Computed values

Ir monomer on Ta(100); r2SCAN+rVV10; distance to the nearest Ta atom (at its lowest site): 2.60 Å; height above the clean surface's outermost atom (at its lowest site): 1.45 Å; Bader charge (at its lowest site): -1.41 e; magnitude of its Hirshfeld spin moment (at its lowest site): 0.00 μB